Calculated properties

Q: What does DFT (r2SCAN) give for Mg substituting for Co at the coincidence interface of Si-terminated CoSi2(111) with Ru(0001) (one solute atom per 0.86 nm², matched at 7:13 surface cells, rotated by 5.2°, Ru strained by 2% and 2%) (remark: not checked against measurements; an idealized interface, with no sites tried inside the Ru)?
A: The segregation energy from its most stable form, off the lattice sites beside an empty Co site, in bulk CoSi2 (negative if bound) (most stable site) is -2.49 eV.